According to r2SCAN, ScPd2Au in Pmmn has a density of states at the Fermi energy including spin-orbit interaction of 0.39 per eV per atom. According to r2SCAN, Ba2Pt3ZnGa4 in P-4m2 has a density of states at the Fermi energy including spin-orbit interaction of 0.51 per eV per atom. According to r2SCAN, Sc6AlSn2 in P-62m has a density of states at the Fermi energy including spin-orbit interaction of 0.51 per eV per atom. At the r2SCAN level, Y4W2Zn3C3 in C2/c shows a density of states at the Fermi energy including spin-orbit interaction of 0.44 per eV per atom and a cohesive energy per atom with spin-orbit coupling (SOC) of 5.27 eV per atom. According to r2SCAN, Hf2RuPt in Cmcm has a density of states at the Fermi energy including spin-orbit interaction of 0.28 per eV per atom and a cohesive energy per atom with spin-orbit coupling (SOC) of 6.82 eV per atom. At the r2SCAN level, Zr3Ru4Sb in R-3m shows a density of states at the Fermi energy including spin-orbit interaction of 0.58 per eV per atom. At the r2SCAN+rVV10 level, IrNb4Se10 in P-1 shows a density of states at the Fermi energy including spin-orbit interaction of 0.36 per eV per atom. At the r2SCAN level, Zr4PtCu in P4/mmm shows a density of states at the Fermi energy including spin-orbit interaction of 0.62 per eV per atom and a cohesive energy per atom with spin-orbit coupling (SOC) of 5.66 eV per atom. According to r2SCAN, Ti3Ir2Au3 in P-62m has a density of states at the Fermi energy including spin-orbit interaction of 0.66 per eV per atom. At the r2SCAN level, Ni4PtIn in F-43m shows a density of states at the Fermi energy including spin-orbit interaction of 0.79 per eV per atom. At the r2SCAN level, ZrTi2AuO in P4/mmm shows a density of states at the Fermi energy including spin-orbit interaction of 0.41 per eV per atom. At the r2SCAN level, Ti3Cu2Au in P4mm shows a density of states at the Fermi energy including spin-orbit interaction of 0.71 per eV per atom. According to r2SCAN, Pd7BiTe2 in I4/mmm has a density of states at the Fermi energy including spin-orbit interaction of 0.44 per eV per atom. At the r2SCAN level, PuAm6O12 in R-3 shows a density of states at the Fermi energy including spin-orbit interaction of 0.73 per eV per atom. According to r2SCAN+rVV10, CaYSb in I4/mmm has a density of states at the Fermi energy including spin-orbit interaction of 0.55 per eV per atom. According to r2SCAN, SrPdAuAs2 in P4/nmm has a density of states at the Fermi energy including spin-orbit interaction of 0.27 per eV per atom.